Computed values

Compound & Case & Functional & Remark & Quadrupole coupling C_Q of ⁶⁷Zn [MHz] \\
\hline
Ga-Zn-O in the amorphous phase (Ga:Zn at. ratio 1:5) & Zn atom (bonded to 4 O; 2.95 Å from the defect) at interstitial H (charge -1; as H on metal; nearest metals Zn at 1.6 Å, Ga at 2.6 Å, Zn at 2.7 Å, Zn at 3.0 Å and Ga at 3.0 Å) & LAK on r2SCAN geometries & such values missed their lab check; a learned potential made the glass; usually not the lowest form at this charge; includes a lasting rearrangement of the glass & -17.7 \\